Calculated properties

r2SCAN+rVV10 gives C2H6Se2 in Fdd2 a nearest neighbours (C–H) of 1.09 Å and a nearest neighbours (C–Se) of 1.96 Å.

r²SCAN gives RhAgNa2O4 in P2/m a nearest neighbours (Rh–O) of 2.00 Å, a nearest neighbours (Ag–O) of 2.13 Å and a nearest neighbours (Na–O) of 2.31 Å.

r2SCAN+U+rVV10 gives Tl2VBr2Cl4 in Immm a nearest neighbours (V–Cl) of 2.30 Å, a nearest neighbours (V–Br) of 2.51 Å and a nearest neighbours (Tl–Br) of 3.42 Å.

r2SCAN+rVV10 gives MgHPO3·6H2O in R3 a nearest neighbours (H–O) of 0.98 Å, a nearest neighbours (H–P) of 1.40 Å, a nearest neighbours (P–O) of 1.53 Å and a nearest neighbours (Mg–O) of 2.05 Å.

r²SCAN predicts that CuZn2Ga in P4/mmm has a nearest neighbours (Zn–Zn) of 2.48 Å and a nearest neighbours (Cu–Ga) of 2.58 Å.

r²SCAN predicts that TaNpCe2N6 in P21/c has a nearest neighbours (Ta–N) of 2.08 Å, a nearest neighbours (Np–N) of 2.12 Å and a nearest neighbours (Ce–N) of 2.35 Å.

r²SCAN gives Zn6CuTi2 in Cmmm a nearest neighbours (Zn–Zn) of 2.39 Å, a nearest neighbours (Cu–Zn) of 2.42 Å and a nearest neighbours (Ti–Zn) of 2.79 Å.

r2SCAN+rVV10 predicts that InK2RbBr4 in P2/m has a nearest neighbours (K–Br) of 3.25 Å, a nearest neighbours (In–Br) of 3.33 Å and a nearest neighbours (Rb–Br) of 3.37 Å.

r²SCAN predicts that AgCu7 in Cmmm has a nearest neighbours (Cu–Cu) of 2.48 Å and a nearest neighbours (Cu–Ag) of 2.60 Å.

r2SCAN+U predicts that AmMn2BaO5 in P4/mmm has a nearest neighbours (Mn–O) of 2.02 Å, a nearest neighbours (Am–O) of 2.47 Å and a nearest neighbours (Ba–O) of 2.81 Å.

r2SCAN+rVV10 gives AlNaCs2Cl6 in Fm-3m a nearest neighbours (Al–Cl) of 2.34 Å, a nearest neighbours (Na–Cl) of 2.75 Å and a nearest neighbours (Cs–Cl) of 3.61 Å.

r2SCAN+U predicts that Np3CdK4O12 in Im-3m has a nearest neighbours (Np–O) of 1.94 Å, a nearest neighbours (Cd–O) of 2.32 Å and a nearest neighbours (K–O) of 3.01 Å.

r²SCAN gives Ir2RhCo2Ca2B4 in Fmmm a nearest neighbours (Co–B) of 2.07 Å, a nearest neighbours (Ir–B) of 2.09 Å, a nearest neighbours (Rh–B) of 2.12 Å and a nearest neighbours (Ca–Ir) of 3.02 Å.

r²SCAN gives InPt7 in Fm-3m a nearest neighbours (Pt–In) of 2.81 Å and a nearest neighbours (Pt–Pt) of 2.81 Å.

r²SCAN gives HfRu4Al3 in Pmmm a nearest neighbours (Ru–Al) of 2.57 Å and a nearest neighbours (Hf–Ru) of 2.65 Å.

r²SCAN predicts that Ni4CuSe8 in F-43m has a nearest neighbours (Cu–Se) of 2.36 Å and a nearest neighbours (Ni–Se) of 2.37 Å.

r2SCAN+rVV10 gives RbGeI3 in Pna21 a nearest neighbours (Ge–I) of 2.76 Å and a nearest neighbours (Rb–I) of 3.70 Å.

r²SCAN gives In3Pd12Hf in P4/mmm a nearest neighbours (Hf–Pd) of 2.79 Å, a nearest neighbours (Pd–Pd) of 2.79 Å and a nearest neighbours (Pd–In) of 2.81 Å.

r2SCAN+U predicts that ZnV2O4 in Cm has a nearest neighbours (V–O) of 1.92 Å and a nearest neighbours (Zn–O) of 1.96 Å.

r²SCAN gives Sn4Zn3ScSr2 in P-4m2 a nearest neighbours (Zn–Sn) of 2.66 Å, a nearest neighbours (Sc–Sn) of 2.87 Å and a nearest neighbours (Sr–Zn) of 3.54 Å.

r2SCAN+rVV10 predicts that C11H15CuN3O5 in P-1 has a nearest neighbours (H–O) of 0.99 Å, a nearest neighbours (N–H) of 1.01 Å, a nearest neighbours (H–C) of 1.08 Å, a nearest neighbours (C–O) of 1.24 Å, a nearest neighbours (N–C) of 1.29 Å and a nearest neighbours (C–C) of 1.38 Å.

r²SCAN gives MgIrB in P6222 a nearest neighbours (B–B) of 1.88 Å, a nearest neighbours (Ir–B) of 2.20 Å and a nearest neighbours (Mg–B) of 2.45 Å.

r²SCAN gives Sr2Pd2In in Immm a nearest neighbours (Pd–In) of 2.75 Å and a nearest neighbours (Sr–Pd) of 3.26 Å.

r²SCAN predicts that ScPd6As in P4/mmm has a nearest neighbours (Pd–As) of 2.77 Å, a nearest neighbours (Pd–Pd) of 2.77 Å and a nearest neighbours (Sc–Pd) of 2.79 Å.